Calculated properties

Zn₂AuY₄Mg [R3̄m], neutral yttrium-on-magnesium antisite (Y_{Mg}), 32-atom cell, from the pure elements by PBEsol => formation energy 1.2 eV
Au₂Ni [C2/m] by PBEsol => longitudinal speed of sound in a polycrystal 3.759 km/s, transverse speed of sound in a polycrystal 1.550 km/s, elastic Debye temperature 212.7 K
Hf2CN [R3m], neutral N-on-C antisite, 28-atom cell by r2SCAN => density of states within about 0.4 eV of the Fermi level 0.296 states/eV per atom
MgLa2SiO6 [I4/m] by r2SCAN => mean electron effective mass 0.59 m_e
HgB₂C₈N₈ [P3̄m1], 2D sheet, 1 layer by rVV10 => formation energy 0.3 eV/atom
Y4PtAl3 [Pmm2], Ga substituting for Pt, 1 in 4 by optB88-vdW (remark: doubtful: it includes the strain energy of another functional's geometry) => substitution energy 1.4 eV
GaPd₆Ba₂As [R3̄m], (112̄0)-oriented surface, 9.9 Å film by r²SCAN+SOC (remark: doubtful: it includes the strain energy of another functional's geometry) => surface energy 1.0 J/m2
VTi₄N₄ [I4/m], molybdenum replacing vanadium (Mo_{V}), 1 in 4 by AM05 (remark: doubtful: it includes the strain energy of another functional's geometry) => substitution energy 0.7 eV